FePt$_2$Ni$_5$ (P4/mmm), biaxially strained by +1.5% in the (001) plane, cell otherwise fixed by PBEsol -> net magnetic moment 0.85 μB per atom